Q: What does r²SCAN+rVV10 give for orthorhombic potassium terbium silver selenide (KTb2AgSe4) (space group Cmcm, No. 63)?
A: The density is 6.14 g/cm³ and the energy above competing phases is 19 meV/atom.

Q: What does r²SCAN+rVV10 give for Al2WSiON4 (space group P3m1) (temperature: 300)?
A: The share of the heat-carrying phonons' scattering that is by four-phonon collisions at 300 K by the Boltzmann equation in r2SCAN is 1.6 % and the free path beyond which half of the heat is carried at 300 K by the Boltzmann equation in r2SCAN is 155.6 nm.

Q: What does r²SCAN+rVV10 give for LiGa2AsTe2 (space group Cmc21)?
A: The volume is 26.8 Å³ per atom.

Q: What does r²SCANh give for BaZn2N2 (space group I41/amd)?
A: The net moment is 0.00 μB per atom.

Task: estimate the DFT-r2SCAN result for orthorhombic potassium indium bismuth phosphide (KInBi3P) (space group Pnma, No. 62) (remark: with spin-orbit coupling).
Answer: energy above competing phases 85 meV/atom

Q: What does DFT-PBEsol give for cubic scandium nitride (Sc8N7) (space group Fm-3m, No. 225)?
A: The density is 4.25 g/cm³, the energy above competing phases is 14 meV/atom and the states at Fermi level is 0.18 per eV per atom.

Q: What does r²SCAN+rVV10 give for tetragonal tin selenide (SnSe2) (space group I-42d, No. 122)?
A: The net moment is 0.00 μB per atom.

Task: estimate the DFT-r2SCAN result for rhombohedral silver bismuth telluride (AgBiTe2) (space group R3m, No. 160).
Answer: density 7.09 g/cm³ and energy above competing phases 38 meV/atom
In the lab, AgBiTe2 (phase not stated) shows a density of 8.14 g/cm³ (X-ray density).

Q: What does r²SCAN with the gap of HSE06, with independent particles give for triclinic Bi3Mg2Sb3O14 (space group P1, No. 1)?
A: The film's extinction coefficient k at 193 nm is 0.94 and the film's refractive index n at 193 nm is 2.70.

Task: estimate the HSE06's gap, shifted by Allen-Heine-Cardona theory (r²SCAN) and a learned potential's expansion (of a structure that only it relaxed) result for orthorhombic potassium selenide (K2Se3) (space group Cmc21, No. 36).
Answer: band gap at 300 K, with r2SCAN's phonons 1.24 eV

Q: What does TASK give for monoclinic silver zinc gallium sulfide (AgZnGaS3) (space group Cm, No. 8)?
A: The theoretical excess of the least direct gap over the band gap in TASK is 0.06 eV.

Q: What does DFT-r2SCAN give for trigonal sodium magnesium cadmium phosphide (Na2MgCdP2) (space group P3m1, No. 156)?
A: The energy of formation is -0.54 eV per atom.

Q: What does r²SCAN+rVV10 give for the (10-17) facet of rhombohedral calcium aluminum antimonide (CaAl2Sb2) (space group R-3m, No. 166)?
A: The surface energy is 0.73 J/m².

Q: What does Boltzmann transport with scattering in proportion to the density of states (r²SCAN's bands fitted to HSE06's, without spin-orbit coupling) give for triclinic tantalum rhenium telluride (TaRe5Te8) (space group P1, No. 1) (temperature: 600, bands: hse06, doping: 19)?
A: The Seebeck coefficient with 10¹⁹ electrons per cm³ at 600 K, with scattering in proportion to the density of states is -412 μV/K and the Seebeck coefficient with 10¹⁹ holes per cm³ at 600 K, with scattering in proportion to the density of states is 370 μV/K.

Task: estimate the r²SCAN+rVV10 result for rhombohedral ordered Ge1.5Si0.5Te3 (space group R-3, No. 148).
Answer: shear modulus 12 GPa and Young's modulus 28 GPa

Task: estimate the DFT-r2SCAN result for tetragonal intermetallic Na7SrMgPd(105) surface (space group P4mm, No. 99).
Answer: surface energy 0.30 J/m²